With r²SCAN, we obtain for Se-doped Cu Σ5 (310)[001] symmetric tilt grain boundary (fcc) (most favorable segregation site, 1 solute per 0.81 nm²) a shortest Se-Cu distance from the solute of 2.32 Å, a Bader charge of the Se solute of -0.58 e and a Voronoi volume of the Se solute of 13.3 Å³. With r2SCAN+rVV10, we obtain for wurtzite ZnO with La on 4.17% of the cation sites and compensating vacancies on 2.08% of the cation sites (stress-free, one quasi-random Zn45La2O48 cell, single domain) a clamped-ion piezoelectric constant e33 of -0.67 C/m², an internal-strain part of the piezoelectric constant e33 of 2.12 C/m² and a clamped-ion elastic constant C33 of 301 GPa. With HSE06-D3(BJ)//r2SCAN+rVV10, we obtain for an inhibitor layer of butanoic acid (bound by nPrCOOH + OH* → C4H7O2* + H2O) on amorphous SiO2 with 4.1 OH per nm² (1.45 nm² cell) (remark: r2SCAN+rVV10 missed its lab check on layers' densities and losses; one patch of a glass that a learned potential made; the slab has a lower form) a reaction energy per added molecule (from 0 to 0.7 per nm²) of -0.38 eV, a reaction energy per added molecule (from 0.7 to 1.4 per nm²) of -0.02 eV, a reaction energy per added molecule (from 1.4 to 2.1 per nm²) of 0.14 eV, a reaction energy per added molecule (from 2.1 to 2.8 per nm²) of -0.07 eV, a reaction energy per added molecule (from 2.8 to 3.4 per nm²) of 0.15 eV and a reaction energy per added molecule (from 3.4 to 4.1 per nm²) of 0.52 eV. Calculations on a perovskite CaTiO3 supercell of 8 formula units with 2 Ca replaced by Y and another 1 Ca removed (configuration: lowest-energy found, stress: none, space group: Pm, axes: pseudocubic (a ≤ b ≤ c)) with r2SCAN+rVV10 (remark: not checked against measurements) yield a lattice constant a of 3.793 Å, a lattice constant b of 3.793 Å, a lattice constant c of 3.823 Å and a volume per formula unit of 54.99 Å³.